DFT results

intermetallic TaRhNiMn in I-4m2 | r2SCAN | heat of formation -0.35 eV per atom
cesium gold fluoride (CsAuF6) in R-3m | PBEsol | heat of formation -1.58 eV per atom
NbCoGe in P4/nmm | r2SCAN | heat of formation -0.39 eV per atom
intermetallic Mg3Pt2Au in P4/mmm | PET-OMat-S (machine-learned potential) | heat of formation -0.77 eV per atom